DFT results

Within PBE+D3(BJ), MoReS3Se (Pmm2, orthorhombic) (shear strain of +3.6% between the [001] and [100] directions) is found to have a DOS near EF (about ±0.4 eV) of 0.435 states/eV per atom, a strain energy of 5.551 meV per atom and a shear stress of 2.771 GPa.